When W on Ti's site in rutile TiO2 [P42/mnm] (charge 0, spin 1, about Cs symmetry, nucleus: Ti with 6 O at 1.88 to 2.01 Å, 2.89 Å from the atom with the most spin) is calculated with PBEsol on HSE06 geometries (remark: hardly checked against measurements for such a metal; the orbital term is left out, and may be large), the axial component of the ⁴⁷Ti hyperfine tensor, (A∥ − a_iso)/2 is -0.82 MHz.